Computed values

At the CCSD(T)//ωB97X-D3(BJ) level, the gas-phase dissociative ionization e⁻ + GeCl2(NCMe) → GeCl2 + MeCN⁺ + 2 e⁻ (NCMe: acetonitrile) (remark: not checked against measurements) shows a thermochemical threshold energy at 0 K of 12.59 eV. At the ωB97M-V//ωB97X-D3(BJ) level, the gas-phase dissociative ionization e⁻ + MoO2Cl(OiPr) → MoO2(OiPr) + Cl⁺ + 2 e⁻ (remark: not checked against measurements) shows a thermochemical threshold energy at 0 K of 17.21 eV. At the PBE0-D3(BJ)//ωB97X-D3(BJ) level, the gas-phase ion-pair formation e⁻ + TaO(OMe)2 → Ta(OMe)2⁺ + O⁻ + e⁻ (remark: not checked against measurements; a ground state's spin is unsure) shows a thermochemical threshold energy at 0 K of 12.76 eV. At the B2GP-PLYP-D3(BJ)//ωB97X-D3(BJ) level, the gas-phase dissociative ionization e⁻ + SiMe2(NHMe) → SiMe2 + NHMe⁺ (rearranged) + 2 e⁻ (remark: not checked against measurements) shows a thermochemical threshold energy at 0 K of 9.16 eV. At the r2SCAN-D4//ωB97X-D3(BJ) level, dissociative ionization of gaseous Hf(SH)2 to Hf(SH)⁺ + SH + 2e⁻ by electron impact (remark: not checked against measurements) shows a thermochemical threshold energy at 0 K of 10.71 eV. According to PBE0-D3(BJ)//ωB97X-D3(BJ), the gas-phase dissociative ionization e⁻ + Sn(NEtMe)3 → Sn(NEtMe)2 + NEtMe⁺ (rearranged) + 2 e⁻ (remark: not checked against measurements) has a thermochemical threshold energy at 0 K of 6.04 eV. At the ωB97M-V//ωB97X-D3(BJ) level, gas-phase dissociative attachment (e + Ru(C2H4)(CO) → CO + Ru(C2H4)⁻) (remark: not checked against measurements; a ground state's spin is unsure; spin-contaminated) shows a thermochemical threshold energy at 0 K of 1.27 eV. At the r2SCAN-D4//ωB97X-D3(BJ) level, the gas-phase electron-impact dissociative ionization Sn(SiCl3)Cl3 + e⁻ → Cl⁺ + Sn(SiCl3)Cl2 + 2e⁻ (remark: not checked against measurements) shows a thermochemical threshold energy at 0 K of 16.58 eV. At the B2GP-PLYP-D3(BJ)//ωB97X-D3(BJ) level, electron-impact ion-pair formation from gas-phase C3F6 giving rearranged CF3CCF2⁺ and F⁻ (parent molecule: hexafluoropropene) (remark: not checked against measurements) shows a thermochemical threshold energy at 0 K of 9.38 eV. At the ωB97M-V//ωB97X-D3(BJ) level, the gas-phase ion-pair formation e⁻ + RhF6 → RhF5⁺ + F⁻ + e⁻ (remark: not checked against measurements) shows a thermochemical threshold energy at 0 K of 11.25 eV. At the B2GP-PLYP-D3(BJ)//ωB97X-D3(BJ) level, the gas-phase dissociative ionization e⁻ + CuCl(C2H4) → CuCl + C2H4⁺ + 2 e⁻ (remark: not checked against measurements) shows a thermochemical threshold energy at 0 K of 12.04 eV. According to PBE0-D3(BJ)//ωB97X-D3(BJ), the gas-phase electron-impact dissociative ionization TiFCl3 + e⁻ → Cl⁺ + TiFCl2 + 2e⁻ (remark: not checked against measurements) has a thermochemical threshold energy at 0 K of 16.81 eV. At the ωB97M-V//ωB97X-D3(BJ) level, the loss of Cl⁻ from SbFCl2 on gas-phase electron attachment to leave neutral SbFCl (remark: not checked against measurements) shows a thermochemical threshold energy at 0 K of -0.12 eV. At the PBE0-D3(BJ)//ωB97X-D3(BJ) level, the gas-phase dissociative electron attachment e⁻ + Ta(NEt)I3 → TaI3 + NEt⁻ (remark: not checked against measurements; a ground state's spin is unsure) shows a thermochemical threshold energy at 0 K of 5.98 eV. At the r2SCAN-D4//ωB97X-D3(BJ) level, the gas-phase DEA reaction ReOF5 + e⁻ → ReF5⁻ + O (remark: not checked against measurements) shows a thermochemical threshold energy at 0 K of 2.57 eV. According to ωB97M-V//ωB97X-D3(BJ), the gas-phase ion-pair formation e⁻ + Bi(NMe2)2 → Bi(NMe2)⁺ + NMe2⁻ + e⁻ (remark: not checked against measurements) has a thermochemical threshold energy at 0 K of 7.86 eV.